Crystal & System & Theory & Remark & 0 K thermochemical threshold energy [eV] \\
\hline
the gas-phase dissociative ionization e⁻ + ZrF4(py) → ZrF3(py)⁺ + F + 2 e⁻ & py: pyridine & ωB97M-V//ωB97X-D3(BJ) & not checked against measurements & 12.15 \\
reaction BHF(g) + e⁻ → BH⁺(g) + F⁻(g) + e⁻ & - & PBE0-D3(BJ)//ωB97X-D3(BJ) & not checked against measurements & 12.87 \\
gas-phase negative ion formation via e⁻ + VO(NH2) → V(NH2) + O⁻ & - & CCSD(T)//ωB97X-D3(BJ) & not checked against measurements; some of this molecule's thresholds have a large triples correction & 5.14 \\
dissociative (e,2e) reaction of gas-phase HC3N leading to neutral CHCC and the N⁺ ion & parent molecule: cyanoacetylene & PBE0-D3(BJ)//ωB97X-D3(BJ) & - & 23.05 \\
the gas-phase dissociative ionization e⁻ + CoI(CO)3 → Co(CO)3 + I⁺ + 2 e⁻ & - & B2GP-PLYP-D3(BJ)//ωB97X-D3(BJ) & not checked against measurements; includes a large, rough spin-orbit shift; a ground state's spin is unsure; spin-contaminated & 12.96 \\
dissociative electron attachment to gas-phase HfOCl yielding HfCl⁻ + O & - & B2GP-PLYP-D3(BJ)//ωB97X-D3(BJ) & not checked against measurements & 7.30 \\
gas-phase dissociative ionization e⁻ + Hf(NH2)(NMe2)3 → Hf(NMe2)3⁺ + NH2 + 2 e⁻ & - & r2SCAN-D4//ωB97X-D3(BJ) & not checked against measurements & 9.65 \\
process e⁻ + TiF(NH3) → TiF⁻ + NH3 (DEA, gas phase) & - & CCSD(T)//ωB97X-D3(BJ) & not checked against measurements; a ground state's spin is unsure & -0.14 \\